Computed values

[r2SCAN+rVV10] ZnInAsSe (R3m): net magnetization = 0.0 Bohr magnetons per atom
[r²SCAN] Y2ScN3 (P-3m1): net magnetization = 0.0 Bohr magnetons per atom